{"compound": "3C-SiC", "system": "+2% (001) biaxial strain", "method": "PBE", "E(ε) − E(0) [meV per atom]": 10.07, "⟨σ_∥⟩ (tension positive) [GPa]": 7.957}
{"compound": "rhombohedral Mg4 O7 Zn3", "space_group": "R-3m, rhombohedral", "system": "-1.2% (0001) biaxial strain", "method": "rigid-ion Morse (force field)", "E(ε) − E(0) [meV per atom]": 3.162, "⟨σ_∥⟩ (tension positive) [GPa]": -4.623}
{"compound": "rhombohedral ordered Zr0.5Ti0.5N", "space_group": "R-3m, rhombohedral", "system": "under biaxial strain of +2% in the (0001) plane, other dimensions fixed", "method": "CHGNet 0.3.0 (machine-learned potential)", "E(ε) − E(0) [meV per atom]": 10.93, "⟨σ_∥⟩ (tension positive) [GPa]": 7.856}
{"compound": "monoclinic ordered Ge0.75Si0.25", "space_group": "C2/m, monoclinic", "system": "-1% (001) biaxial strain", "method": "PBEsol", "E(ε) − E(0) [meV per atom]": 2.145, "⟨σ_∥⟩ (tension positive) [GPa]": -1.575}
{"compound": "trigonal Ge1 Se3 Sn2", "space_group": "P-3m1, trigonal", "system": "-0.75% (0001) biaxial strain", "method": "MACE-MPA-0 (machine-learned potential)", "E(ε) − E(0) [meV per atom]": 0.495, "⟨σ_∥⟩ (tension positive) [GPa]": -0.410}
{"compound": "monoclinic Al1 In1 N4 Sc1 Y1", "space_group": "Cm, monoclinic", "system": "uniaxially strained by -1.2% along [001]", "method": "PET-MAD-S 1.6 (machine-learned potential)", "E(ε) − E(0) [meV per atom]": 0.815, "uniaxial stress (tension positive) [GPa]": -1.807}
{"compound": "monoclinic Mg2 O3 Zn1", "space_group": "C2/m, monoclinic", "system": "-1% (010) biaxial strain", "method": "rigid-ion Morse (force field)", "E(ε) − E(0) [meV per atom]": 2.110, "⟨σ_∥⟩ (tension positive) [GPa]": -3.661}
{"compound": "AlGa3O6", "space_group": "Cm", "system": "+0.75% biaxial strain in the (001) plane", "method": "PET-MAD-S 1.6+D3(BJ) (machine-learned potential)", "E(ε) − E(0) [meV per atom]": 1.380, "⟨σ_∥⟩ (tension positive) [GPa]": 2.863}
{"compound": "monoclinic P2 Pd1", "space_group": "C2/c, monoclinic", "system": "+1% (001) biaxial strain", "method": "PET-OMat-S (machine-learned potential)", "E(ε) − E(0) [meV per atom]": 1.989, "⟨σ_∥⟩ (tension positive) [GPa]": 1.845}
{"compound": "trigonal Al1 N2 Y1", "space_group": "P3m1, trigonal", "system": "-0.8% (0001) biaxial strain", "method": "PET-OMAD-S (machine-learned potential)", "E(ε) − E(0) [meV per atom]": 1.027, "⟨σ_∥⟩ (tension positive) [GPa]": -1.504}
{"compound": "S2 W1", "system": "ultrathin sheet, ΔL/L_0 = +1.5% along the in-plane direction orthogonal to a shortest lattice vector, other dimensions clamped", "method": "MACE-MPA-0 (machine-learned potential)", "E(ε) − E(0) [meV per atom]": 1.952, "2D uniaxial stress σ (positive in tension) [N/m]": 1.315}
{"compound": "trigonal Pt1 S2", "space_group": "P-3m1, trigonal", "system": "+0.8% (0001) biaxial strain", "method": "LDA", "E(ε) − E(0) [meV per atom]": 1.643, "⟨σ_∥⟩ (tension positive) [GPa]": 2.153}